{"formula": "Sr2SnPbBr8", "sg": "C2/m", "xc": "r²SCAN", "remark": "doubtful: it includes the strain energy of another functional's geometry", "E_mix (ref. SrSnBr4 and SrPbBr4, both P2/m) [meV per atom]": 0.078}